DFT results

crystal, system, method, remark, quadrupole coupling C_Q of ¹⁷O [MHz]
amorphous indium gallium zinc oxide with an atomic ratio of In:Ga:Zn = 2:1:1, "O atom (bonded to 2 In and 1 Zn; to 3 In and 1 Zn without the defect; 2.06 Å from the defect) at interstitial H (charge +1; as a hydroxyl; nearest metals Zn at 2.6 Å, In at 2.7 Å, In at 3.0 Å, In at 3.0 Å and In at 3.0 Å)", LAK on r2SCAN geometries, such values missed their lab check; a learned potential made the glass; includes a lasting rearrangement of the glass, 2.31